compound	space group	system	functional	remark	isotropic HFCC of ²⁹Si [MHz]	b(²⁹Si) (A∥ = a + 2b) [MHz]
quartz (silica)	P3$_2$21	interstitial F complexed with Al incorporated on the Si sublattice (F$_\text{i}$–Al$_\text{Si}$), charge -1, spin 1/2, about C1 symmetry, nucleus: Si with 4 O at 1.59 to 1.62 Å, 3.14 Å from the atom with the most spin	HSE06	the isotropic part lacks core polarization	0.48	-0.48
silicon (Si)	-	Si self-interstitial complexed with substitutional Ge (Si$_\text{i}$–Ge$_\text{Si}$), charge +1, spin 1/2, about Cs symmetry, nucleus: Si with 3 Si at 2.37 to 2.39 Å and 1 Ge at 2.42 Å, 2.8 Å from the atom with the most spin	r2SCAN on HSE06 geometries	this charge is never the stable one; the isotropic part lacks core polarization	-91.0	0.65